Simulation summary

We ran PBEsol on a substitutional Br impurity (BrSe) in trigonal Se [P3_121] (1 in 27) and found that its substitution energy is 0.46 eV.